DFT results

r²SCAN predicts that HgZn3STe3 [R3m] has an energy of formation of -0.5 eV/atom.
r2SCAN+D3(BJ) gives orthorhombic carbon disulfide (CS$_2$) [#64] (at 2 GPa) an onset of strong absorption (10 per μm) of 3.040 eV, a reflectance at 589 nm of 21.36 %, a refractive index at 589 nm of 2.719, an extinction coefficient at 589 nm of 0.000, a refractive index at 193 nm of 1.246 and an extinction coefficient at 193 nm of 0.161.
rev-vdW-DF2 gives Nb3AsS6 [P21/m] a density of 4.994 g/cm³, a mean distance to the nearest neighbour of 2.443 Å, a lattice constant a of 10.33 Å, a lattice constant b of 3.376 Å, a lattice constant c of 10.96 Å and a β of the conventional cell of 108.2 °.
r2SCAN+D3(BJ) gives trigonal Hf$_3$S$_4$SeTe [#156] a lattice constant a of 3.683 Å, a lattice constant c of 18.32 Å, a density of 6.717 g/cm³ and a mean distance to the nearest neighbour of 2.600 Å.
SCAN gives tetragonal SrRuFeP$_2$ [#119] a density of states within about 0.2 eV of the Fermi level of 0.423 states/eV per atom.
HSE06 predicts that tetragonal Mn$_2$Pt$_{10}$AsP [#139] (spins alternating (101) planes) has a net moment of 0.0 μB/atom.
MACE-MPA-0 (machine-learned potential) gives Au6CuAl2 [C2/m] (+2.4% biaxial strain in the (001) plane) a volume of 17 Å³/atom.
PBEsol gives orthorhombic Ga$_4$N$_3$P [#38] a shear modulus (Hill average) of 77.35 GPa, a Young's modulus (Hill average) of 196.3 GPa, a Poisson's ratio (Hill average) of 0.269, a Vickers hardness (empirical estimate) of 11.68 GPa, a longitudinal speed of sound in a polycrystal of 6.695 km/s and a transverse speed of sound in a polycrystal of 3.765 km/s.
HSE06 predicts that trigonal SnY$_4$S$_7$ [#164] (at 0.5 GPa) has a calculated smallest direct gap of 2.087 eV.
PET-OMat-S (machine-learned potential) predicts that tetragonal V$_2$Ni [#140] has an energy of formation of -0.1 eV/atom.
PBE+U gives hexagonal Gd$_3$Cu$_8$Ga$_4$ [#186] a lattice constant a of 8.838 Å and a lattice constant c of 7.391 Å.
HSE06 predicts that orthorhombic Mn$_5$Pt [#65] (+3.38% shear strain between [001] and [100]) has a density of states within about 0.4 eV of the Fermi level of 0.374 states/eV per atom.
r²SCAN gives tetragonal Ti$_3$W$_2$Rh [#139] (I4/mmm order with 67% unlike pairs) an energy of formation of -0.3 eV/atom.
r²SCAN gives cubic MgNbCu$_2$ [#225] a volume of 15 Å³/atom.
PBEsol gives trigonal Mg$_3$Pd$_4$Hg$_2$ [#164] a density of states within about 0.2 eV of the Fermi level of 0.350 states/eV per atom.
PBEsol+U gives orthorhombic triuranium octoxide (U$_3$O$_8$) [#65] (+2.25% biaxial strain in the (010) plane, other dimensions held) a largest spin moment on one atom of 1.052 μB.
PET-OMat-S (machine-learned potential) predicts that orthorhombic KGe$_6$ [#63] has a shear modulus (Hill average) of 19.39 GPa, a Young's modulus (Hill average) of 50.25 GPa, a Poisson's ratio (Hill average) of 0.296, a longitudinal speed of sound in a polycrystal of 3.819 km/s, a transverse speed of sound in a polycrystal of 2.056 km/s and an elastic Debye temperature of 235.1 K.
SevenNet-0 (machine-learned potential) predicts that trigonal InGa$_2$Al$_3$N$_6$ [#156] (-2.25% biaxial strain in the (0001) plane) has an energy relative to the unstrained cell of 14.45 meV/atom and a mean in-plane stress, positive in tension of -8.973 GPa.
optB86b-vdW predicts that cubic MgZrRhIn [#216] has a calculated smallest direct gap of 1.092 eV.
r²SCAN predicts that tetragonal WAl$_4$ [#87] (remark: doubtful: the cell is unstable against strain in DFT) has an elastic constant C11 of 145.9 GPa, an elastic constant C12 of 180.9 GPa, an elastic constant C13 of 98.69 GPa, an elastic constant C33 of 222.6 GPa and an elastic constant C44 of 60.84 GPa.
PET-MAD-S 1.6 (machine-learned potential) gives monoclinic Ti$_4$Mo$_3$ [#8] (+2% biaxial strain in the (010) plane, other dimensions held) an energy relative to the unstrained cell of 13.36 meV/atom and a mean in-plane stress, positive in tension of 6.372 GPa.
PBEsol predicts that trigonal InBP$_2$ [#156] (-1.5% biaxial strain in the (0001) plane) has a density of states within about 0.2 eV of the Fermi level of 0.202 states/eV per atom, an energy relative to the unstrained cell of 4.483 meV/atom and a mean in-plane stress, positive in tension of -2.515 GPa.
mTASK predicts that MgCr3VS8 [R3m] has a net moment of 0.7 μB/atom.
PBEsol predicts that monoclinic Sr$_2$CaIrSe$_6$ [#14] has an energy of formation of -1.1 eV/atom.
HSE06 gives monoclinic Rh$_4$CuNiAl$_6$ [#12] an elastic Debye temperature of 485.7 K.
HSE06 gives rhombohedral CaCu$_2$In [#166] an elastic constant C13 of 18.58 GPa, an elastic constant C33 of 45.09 GPa, an elastic constant C44 of 18.10 GPa, a Poisson's ratio (Hill average) of 0.260, a longitudinal speed of sound in a polycrystal of 3.835 km/s and a transverse speed of sound in a polycrystal of 2.184 km/s.
HSE06 gives rhombohedral Na$_2$Hg$_2$CaBi$_2$ [#166] (+2% biaxial strain in the (0001) plane) a density of states within about 0.2 eV of the Fermi level of 0.283 states/eV per atom and a mean in-plane stress, positive in tension of 1.328 GPa.
PBEsol predicts that rhombohedral W$_5$Al$_2$CN$_2$ [#166] has a volume of 12 Å³/atom.
HSE06 gives WIr2Co [Cmcm] a calculated band gap of 0.0 eV.
vdW-DF-cx predicts that Ca3PdGa3Ge2 [P-62m] has a density of states within about 0.2 eV of the Fermi level of 0.316 states/eV per atom.
HLE17 gives orthorhombic Mn$_3$Ga$_4$ [#71] a density of states within about 0.2 eV of the Fermi level of 0.454 states/eV per atom, a spin polarisation near the Fermi level of -34.68 % and a largest spin moment on one atom of 3.772 μB.
HSE06 predicts that tetragonal Ti$_3$NbAl$_2$ [#123] (remark: doubtful: it includes the strain energy of another functional's geometry) has an energy of formation of -0.3 eV/atom.